r2SCAN predicts that Cs2Li4PSb (space group Pmm2, #25) has a direction-averaged hole mass mh (harmonic mean) of 0.429 mₑ.
r2SCAN+D3(BJ) predicts that KClF6 (space group R-3, #148) has a direction-averaged hole mass mh (harmonic mean) of 4.043 mₑ.
r2SCAN gives Cd2BN2Cl (space group C2/c, #15) a direction-averaged hole mass mh (harmonic mean) of 0.991 mₑ.
mBEEF predicts that AgCuCdSiTe4 (space group I-4) has a direction-averaged hole mass mh (harmonic mean) of 0.212 mₑ.
r2SCAN gives GaAlPSb (space group I2_12_12_1, #24) a direction-averaged hole mass mh (harmonic mean) of 0.200 mₑ.
r2SCAN gives MgLa2HfO6 (space group R-3) a direction-averaged hole mass mh (harmonic mean) of 1.115 mₑ.
EV93 gives Na2SnGeCl6 (space group R3, #146) a direction-averaged hole mass mh (harmonic mean) of 0.835 mₑ.
LDA predicts that Y3GaAl2N6 (space group P3m1) (remark: doubtful) has a direction-averaged hole mass mh (harmonic mean) of 2.456 mₑ.
r2SCAN+rVV10 gives Ge3S2Te (space group P-3m1, #164) (remark: doubtful: the gap is so narrow that the bands may be inverted) a direction-averaged hole mass mh (harmonic mean) of 0.029 mₑ.
LDA gives MgZn3Se4 (space group P-43m, #215) a direction-averaged hole mass mh (harmonic mean) of 0.270 mₑ and a mixing energy relative to ZnSe and MgSe in the F-43m structure of 14.25 meV/atom.
LDA predicts that NaAg3TiSe4 (space group P-43m, #215) has a direction-averaged hole mass mh (harmonic mean) of 0.528 mₑ, a Voigt–Reuss–Hill shear modulus of 9.72 GPa, an E_Hill of 27.11 GPa, an elastic modulus C11 of 65.66 GPa and an elastic modulus C12 of 31.22 GPa.
PBEsol predicts that HfZrSn2S8 (space group I-4m2, #119) has a direction-averaged hole mass mh (harmonic mean) of 0.676 mₑ.
PBEsol predicts that TaOBr2I (space group C2/m, #12) has a direction-averaged hole mass mh (harmonic mean) of 1.359 mₑ.
PBEsol predicts that CsRbCu4V2S8 (space group Pm) (remark: doubtful) has a direction-averaged hole mass mh (harmonic mean) of 1.202 mₑ.
r2SCAN predicts that Na2GeTeO6 (space group R-3, #148) has a direction-averaged hole mass mh (harmonic mean) of 2.250 mₑ.
r2SCAN gives MgPb4Te3SSe (space group Cm, #8) a direction-averaged hole mass mh (harmonic mean) of 0.194 mₑ, a highest zone-center phonon frequency of the computed cell of 191.1 cm⁻¹ and a mixing energy relative to MgPb4S4Se and MgPb4Te4Se in the C2/m structure of 21.38 meV/atom.
r2SCAN predicts that Li2LaYSe4 (space group P2/m, #10) has a direction-averaged hole mass mh (harmonic mean) of 0.795 mₑ.
PBEsol+SOC predicts that RbH2SI (space group Pmma) has a direction-averaged hole mass mh (harmonic mean) of 1.393 mₑ.
r2SCAN gives GaVO4 (space group Cmcm) a direction-averaged hole mass mh (harmonic mean) of 1.797 mₑ and a highest zone-center phonon frequency of the computed cell of 970.4 cm⁻¹.
PBEsol gives SrHfF6 (space group R-3m, #166) (remark: doubtful) a direction-averaged hole mass mh (harmonic mean) of 2.920 mₑ.
HSE06+D3(BJ) gives Y4O4IBr3 (space group Cm) a direction-averaged hole mass mh (harmonic mean) of 0.704 mₑ and a mixing energy relative to YOBr and YOI in the R-3m structure of 1.277 meV/atom.
r2SCAN predicts that Na2Li2CaP2 (space group R-3m, #166) (remark: doubtful) has a direction-averaged hole mass mh (harmonic mean) of 0.468 mₑ.
PBEsol predicts that YIn3Cu4O8 (space group R-3m, #166) (remark: doubtful) has a direction-averaged hole mass mh (harmonic mean) of 3.113 mₑ.
r2SCAN-L predicts that Rb2CsTcO4 (space group I-4, #82) (remark: doubtful) has a direction-averaged hole mass mh (harmonic mean) of 5.255 mₑ.
PBEsol gives LiAlSe2 (space group P-3m1, #164) a direction-averaged hole mass mh (harmonic mean) of 0.463 mₑ, a Voigt–Reuss–Hill shear modulus of 33.87 GPa, an E_Hill of 83.92 GPa, an elastic modulus C11 of 126.9 GPa and an elastic modulus C12 of 42.31 GPa.
r2SCAN+D3(BJ) gives Te4Sb3AsI4 (space group Cm, #8) a direction-averaged hole mass mh (harmonic mean) of 0.657 mₑ, a highest zone-center phonon frequency of the computed cell of 195.3 cm⁻¹ and a mixing energy relative to TeAsI and TeSbI in the P21/m structure of 1.345 meV/atom.
HLE16 predicts that BeZnTe2 (space group I-42d, #122) has a direction-averaged hole mass mh (harmonic mean) of 0.352 mₑ.
r2SCAN predicts that Na2AgBi (space group Cmcm, #63) has a direction-averaged hole mass mh (harmonic mean) of 0.416 mₑ, a Voigt–Reuss–Hill shear modulus of 14.33 GPa, an E_Hill of 35.95 GPa, a Poisson's ratio (Hill) of 0.254 and a longitudinal sound velocity vl (polycrystalline) of 2.811 km s⁻¹.
vdW-DF-cx gives Sr3Bi2Se6 (space group R-3m, #166) a direction-averaged hole mass mh (harmonic mean) of 0.666 mₑ.
r2SCAN+D3(BJ)-ATM gives BaHfSb2O8 (space group P-3m1) (remark: doubtful) a direction-averaged hole mass mh (harmonic mean) of 2.703 mₑ.
GLLB-SC predicts that Be2C3 (space group Pnnm) has a direction-averaged hole mass mh (harmonic mean) of 0.924 mₑ.
PBEsol predicts that Rb3La3S3Te2Se (space group Cm, #8) has a direction-averaged hole mass mh (harmonic mean) of 0.673 mₑ, a Voigt–Reuss–Hill shear modulus of 19.10 GPa, an E_Hill of 48.20 GPa, a Poisson's ratio (Hill) of 0.262 and a longitudinal sound velocity vl (polycrystalline) of 3.595 km s⁻¹.